First-principles data

Cd₃SSeTe [Imm2, #44] by LDA -> E_f -0.5 eV/atom
PtSn₂S₅Se [P3m1, #156] by PET-MAD-S 1.6 (machine-learned potential) (remark: doubtful: it includes the strain energy of another functional's geometry) -> E_f -0.5 eV/atom
SnGeSb4S8 [Cm] by GGA-PBEsol -> E_f -0.2 eV/atom
K2SbNbO6 [Pm] by SevenNet-l3i5 (machine-learned potential) -> E_f -2.0 eV/atom
Sr₃Si₂As₄ [C2/c, #15] by r²SCAN -> E_f -1.0 eV/atom
Ta₃TiP₄ (tantalum titanium phosphide) [Pm3̄m, #221] by PET-OMat-S (machine-learned potential) -> E_f -0.6 eV/atom
ZnSnS₂ (zinc tin sulfide) [P4mm, #99] by rev-vdW-DF2 -> E_f -0.4 eV/atom
RuCoNi [P3m1] by MACE-MPA-0 (machine-learned potential) -> E_f 0.2 eV/atom